HSE06 predicts that Ni$_{2}$Pt$_{3}$Ti$_{5}$Ge$_{5}$ in C2, #5 has a calculated VBM–CBM gap of 1.1 eV.
GGA-PBEsol predicts that Cu$_{2}$SiSe$_{3}$ in Cc, #9 (ε$_{biax}$ = -2.4% in the (010) plane) has an energy difference ΔE with respect to the unstrained lattice of 9.926 meV per atom and a ⟨σ$_{∥}$⟩ (tension positive) of -3.237 GPa.
r²SCAN predicts that C15 Ni$_{2}$Pu in Fd$\bar{3}$m, #227 has an electronic DOS in a window of about ±0.2 eV centered on the Fermi energy of 1.351 states/eV per atom, a spin polarisation near the Fermi level of 68.00 % and a largest atomic spin magnetic moment of 5.205 Bohr magnetons.
SCAN gives HgPbTe$_{2}$ in Amm2, #38 (remark: doubtful) a mean Fermi speed of 4.889 10⁵ m/s.